First-principles data

Calculations on GaPO4 (I-4) (+3.6% uniaxial strain along [110], other dimensions held) with MACE-MPA-0 (machine-learned potential) yield a strain energy per atom of 2.739 meV atom⁻¹ and a uniaxial stress (tension positive) of 1.543 GPa.